## Fe6Co [C2/m], +1.6% biaxial strain in the (001) plane
PET-OMat-S (machine-learned potential) results
strain energy per atom: 5.690 meV atom⁻¹
average of the two in-plane principal stresses (tension taken as positive): 4.915 GPa

## Ni3Mn3AsP2 [P-6], (0001) plane strained biaxially by +1.2%
SevenNet-0 (machine-learned potential) results
strain energy per atom: 2.411 meV atom⁻¹
average of the two in-plane principal stresses (tension taken as positive): 2.602 GPa

## vacancy-ordered double perovskite Cs2SnCl6 [Fm-3m], +2% biaxial strain in the (001) plane
PET-OMAD-S+D3(BJ) (machine-learned potential) results
strain energy per atom: 1.636 meV atom⁻¹
average of the two in-plane principal stresses (tension taken as positive): 0.433 GPa

## ordered Si0.5Ge0.25Sn0.25 [Cm], uniaxially strained by -2.4% along [100]
GFN1-xTB (tight binding) results
strain energy per atom: -3.165 meV atom⁻¹
applied uniaxial stress (σ > 0 for tension): -0.969 GPa

## Zn3S2Te [I-4m2], (001) plane strained biaxially by -4.5%
LDA results
strain energy per atom: 24.94 meV atom⁻¹
average of the two in-plane principal stresses (tension taken as positive): -4.416 GPa

## ZnNiLa2O6 [R-3], uniaxially strained by +1.5% along [0001]
LDA results
strain energy per atom: 1.732 meV atom⁻¹
applied uniaxial stress (σ > 0 for tension): 3.294 GPa

## Heusler AlFe2V, uniaxially strained by -3% along [001]
PET-OMat-S (machine-learned potential) results
strain energy per atom: 11.90 meV atom⁻¹
applied uniaxial stress (σ > 0 for tension): -11.21 GPa

## tetragonal AlNaH4, (001) plane strained biaxially by -1.5%
PBE+D3 results
strain energy per atom: 1.058 meV atom⁻¹
average of the two in-plane principal stresses (tension taken as positive): -0.776 GPa

## ordered Sn0.5Si0.5O2 [P2_1], (001) plane strained biaxially by +2%
MACE-MPA-0+D3(BJ) (machine-learned potential) results
strain energy per atom: 1.645 meV atom⁻¹
average of the two in-plane principal stresses (tension taken as positive): 0.759 GPa

## ordered Sb2Se1.5Te1.5, free-standing 2D crystal, biaxial in-plane strain ε = +3%
PET-MAD-S 1.6 (machine-learned potential) results
strain energy per atom: 11.82 meV atom⁻¹
average in-plane stress σ2D (+ tensile, − compressive): 2.024 N/m

## CdAgHf2 [P4mm], (001) plane strained biaxially by +1.5%
PET-OMAD-S (machine-learned potential) results
strain energy per atom: 2.420 meV atom⁻¹
average of the two in-plane principal stresses (tension taken as positive): 1.200 GPa

## ordered AlAs0.5Sb0.5 [R3m], (0001) plane strained biaxially by +0.8%
PBE+D3 results
remark: doubtful: it includes the strain energy of another functional's geometry
strain energy per atom: 3.653 meV atom⁻¹

## Ni3Fe2Mn [P4/mmm], (001) plane strained biaxially by +0.8%
MEAM (force field) results
strain energy per atom: 1.390 meV atom⁻¹
average of the two in-plane principal stresses (tension taken as positive): 2.367 GPa

## GaInSeTe [P-6m2], +3.6% uniaxial deformation along [11-20], cell otherwise fixed
PBE+D3(BJ) results
strain energy per atom: 6.759 meV atom⁻¹
applied uniaxial stress (σ > 0 for tension): 2.107 GPa

## Bi4P2Te5Se [P3m1], (10-10) plane strained biaxially by -1%
optB88-vdW results
strain energy per atom: 1.522 meV atom⁻¹
average of the two in-plane principal stresses (tension taken as positive): -0.738 GPa

## HfTa5C3Si3 [Cm], -3% biaxial strain parallel to (001), zero out-of-plane strain
PET-MAD-S 1.6 (machine-learned potential) results
strain energy per atom: 42.76 meV atom⁻¹
average of the two in-plane principal stresses (tension taken as positive): -17.44 GPa

## Sn2PbBaO6 [Amm2], (001) plane strained biaxially by +0.8%
PBE results
strain energy per atom: 1.400 meV atom⁻¹
average of the two in-plane principal stresses (tension taken as positive): 2.084 GPa

## ZnCd2S2Se [Imm2], uniaxially strained by -2.4% along [010]
PBEsol results
strain energy per atom: 2.790 meV atom⁻¹
applied uniaxial stress (σ > 0 for tension): -1.470 GPa

## ordered W0.5Mo0.5N [P-6m2], (0001) plane strained biaxially by +2%
PET-MAD-S 1.6 (machine-learned potential) results
strain energy per atom: 12.28 meV atom⁻¹
average of the two in-plane principal stresses (tension taken as positive): 9.363 GPa

## PbSiGe2 [R3m], -3% uniaxial strain along [1-100], other dimensions held
PET-OMat-S (machine-learned potential) results
strain energy per atom: 6.045 meV atom⁻¹
applied uniaxial stress (σ > 0 for tension): -2.399 GPa

## AlGa5As6 [R3], (0001) plane strained biaxially by +1.2%
PBEsol results
strain energy per atom: 3.283 meV atom⁻¹
average of the two in-plane principal stresses (tension taken as positive): 1.889 GPa

## tetragonal HfO2, +3% uniaxial deformation along [001], cell otherwise fixed
PBEsol results
remark: doubtful
strain energy per atom: 8.688 meV atom⁻¹

## anatase TiO2 [I41/amd], +1% uniaxial strain along [001]
rigid-ion Morse (force field) results
strain energy per atom: 0.445 meV atom⁻¹
applied uniaxial stress (σ > 0 for tension): 1.240 GPa

## WGeSi [Amm2], uniaxially strained by -1% along [010]
PBE results
strain energy per atom: 1.829 meV atom⁻¹
applied uniaxial stress (σ > 0 for tension): -4.020 GPa

## α-Si3N4 [P31c], +2.4% biaxial strain in the (11-20) plane, other dimensions held
PBE results
remark: doubtful
strain energy per atom: 19.50 meV atom⁻¹

## Al6Cu2Mo2Ta [Cm], (001) plane strained biaxially by -1.6%
PET-OMat-S (machine-learned potential) results
strain energy per atom: 3.821 meV atom⁻¹
average of the two in-plane principal stresses (tension taken as positive): -2.666 GPa

## WRuO5 [Amm2], (100) plane strained biaxially by -1.5%
PBEsol results
remark: doubtful
strain energy per atom: 10.36 meV atom⁻¹

## alpha-SnO, +3% biaxial strain parallel to (001), zero out-of-plane strain
PBE results
remark: doubtful: it includes the strain energy of another functional's geometry
strain energy per atom: 2.137 meV atom⁻¹

## VScSi2 [Pmn2_1], (001) plane strained biaxially by +2%
LDA results
strain energy per atom: 10.72 meV atom⁻¹
average of the two in-plane principal stresses (tension taken as positive): 5.638 GPa

## Si3GeSn2 [Imm2], -1% biaxial strain in the (001) plane
PBE results
strain energy per atom: 1.948 meV atom⁻¹
average of the two in-plane principal stresses (tension taken as positive): -1.112 GPa

## vacancy-ordered double perovskite PbCs2Cl6, uniaxially strained by +2.25% along [111]
RPBE results
strain energy per atom: 0.907 meV atom⁻¹
applied uniaxial stress (σ > 0 for tension): 0.355 GPa

## InHf2C MAX phase [P6_3/mmc], uniaxially strained by -1.2% along [1-100]
SevenNet-0 (machine-learned potential) results
strain energy per atom: 1.159 meV atom⁻¹
applied uniaxial stress (σ > 0 for tension): -1.736 GPa